At the TASK on r²SCAN+rVV10 geometries level, a ferroelectric o-phase (Pca21) Hf$_{0.5}$Zr$_{0.5}$O$_2$ (001) layer between two grounded Mo (110) contacts (8 cation planes thick, ordered alloy, bcc Mo strained to fit the film, abrupt single-domain model, polarization counted from cubic fluorite, with Sr in place of all the outermost cations and 1 O removed for each outermost cation at its top interface) (remark: not checked against measurements) shows an average electron barrier of the two contacts, poled up minus poled down of 0.38 eV.
According to TASK on r²SCAN+rVV10 geometries, a ferroelectric o-phase (Pca21) Hf$_{0.5}$Zr$_{0.5}$O$_2$ (111) layer between two grounded Ru (0001) contacts (6 cation planes thick, ordered alloy, hcp Ru strained to fit the film, abrupt single-domain model, polarization counted from cubic fluorite, with Sc in place of all the outermost cations and 1/2 O removed for each outermost cation at its top interface) (remark: not checked against measurements) has an average electron barrier of the two contacts, poled up minus poled down of -0.12 eV.